Crystal & Case & Method & Remark & Electronic reaction energy [eV] & Reaction free energy with each gas at 1 bar (200 °C) [eV] & Reaction free energy with each gas at 1 bar (300 °C) [eV] & Reaction free energy with each gas at 1 bar (400 °C) [eV] \\
\hline
reaction Mo((CH3)3CN)2(N(CH3)2)2(g) + 5 chd(g) → Mo(s) + 5 cyclo[CH2CH2CH2CH2CHCH](g) + 2 CH3C(CH2)CH3(g) + 4 HCN(g) & chd: 1,3-cyclohexadiene & r2SCAN+rVV10//rev-vdW-DF2 & this method missed its lab check, putting depositions too far uphill & 2.32 & -1.52 & -2.25 & -2.98 \\